Computed values

## first intermediate in the aqueous cleavage of the B-O bond of B(OH)2-OSi(OH)3 (a cluster model of borosilicate glass) by OH⁻, 2 further explicit waters, etchant at 1 mol/L, associative path; at this point: adduct
ωB97M-V/SMD//B3LYP-D4 results
B-O Wiberg bond order (bond to the leaving group): 0.84
intrinsic atomic orbital charge on the central B: 0.89 e
intrinsic atomic orbital charge on the leaving O: -0.92 e